Simulation summary

1. Sn$_{4}$SeS$_{3}$ in P$\bar{1}$, No. 2: r²SCAN+rVV10 relative energy vs. the Cm ordering with 50% heteroatomic pairs -0.636 meV per atom
2. SnAg$_{2}$MgTe$_{3}$Se in Amm2, No. 38, Cm order with 42% unlike pairs: r²SCAN+rVV10 (remark: doubtful: it includes the strain energy of another functional's geometry) relative energy vs. the Cm ordering with 50% heteroatomic pairs 7.408 meV per atom
3. ZnCu$_{2}$GeTe$_{3}$Se in Cm, No. 8, P1 order with 50% unlike pairs: SevenNet-l3i5 (machine-learned potential) relative energy vs. the Cm ordering with 50% heteroatomic pairs 0.000 meV per atom
4. Sn2SSe3 in C2/m, C2/m order with 46% unlike pairs: LDA (remark: doubtful: it includes the strain energy of another functional's geometry) relative energy vs. the Cm ordering with 50% heteroatomic pairs 0.064 meV per atom